At the LDA level, Pt3Sn in Fm-3m shows a density of states N(E) averaged over approximately EF ± 0.2 eV of 0.472 states/eV per atom and an average Fermi velocity of 7.473 10⁵ m/s. At the TPSS level, tetragonal BiCuAg in I4/mmm (uniaxial [100] strain of +2.4%) shows a density of states N(E) averaged over approximately EF ± 0.2 eV of 0.455 states/eV per atom. According to PBEsol, monoclinic MnFeO₃ in P2₁/m (at a pressure of 4 GPa) has a density of states N(E) averaged over approximately EF ± 0.2 eV of 0.380 states/eV per atom, a spin polarisation in the vicinity of the Fermi level of -89.24 % and a maximum site-projected spin moment of 3.616 Bohr magnetons. At the HSE06 level, trigonal TaZrTiSe₆ in P3m1 shows a density of states N(E) averaged over approximately EF ± 0.2 eV of 0.290 states/eV per atom. According to WC, trigonal Sn₂Co₄Mo₃ in P3̄m1 (shear strain of +1.12% between the [11̄00] and [0001] directions) has a density of states N(E) averaged over approximately EF ± 0.2 eV of 1.149 states/eV per atom, a spin polarisation in the vicinity of the Fermi level of -30.38 % and a maximum site-projected spin moment of 1.345 Bohr magnetons. At the r2SCAN level, TeS in P63mc shows a density of states N(E) averaged over approximately EF ± 0.2 eV of 0.306 states/eV per atom, an average Fermi velocity of 2.333 10⁵ m/s and an E − E(P1) of 442.0 meV per atom. At the MS-PBEl level, monoclinic Mo₂TiHfN₂ in Pm (shear strain of +6.75% between the [001] and [010] directions) shows a density of states N(E) averaged over approximately EF ± 0.2 eV of 0.446 states/eV per atom, an elastic strain energy of 28.81 meV per atom and a shear stress component of 10.59 GPa. According to HISS, monoclinic Nb₂Zr₂Si₃ in C2/m has a density of states N(E) averaged over approximately EF ± 0.2 eV of 0.253 states/eV per atom. According to HSE06, tetragonal CoPtSr₂Si₂ in P4̄m2 (+0.8% isotropic strain within the (001) plane) has a density of states N(E) averaged over approximately EF ± 0.2 eV of 0.270 states/eV per atom. According to PBEsol, tetragonal VHfSb in I4/mmm (under biaxial strain of +1% in the (110) plane, other dimensions fixed) has a density of states N(E) averaged over approximately EF ± 0.2 eV of 0.570 states/eV per atom, an elastic strain energy of 4.324 meV per atom and an average in-plane stress (tensile positive) of 3.559 GPa. At the HSE12+SOC level, monoclinic Pt₂Ta₃ZrGe₄ in Cm (uniaxial [001] strain of +0.5%) shows a density of states N(E) averaged over approximately EF ± 0.2 eV of 0.265 states/eV per atom. According to MS-B86bl, hexagonal Al₃Cu₂RhSc₃ in P6̄2m has a density of states N(E) averaged over approximately EF ± 0.2 eV of 0.788 states/eV per atom.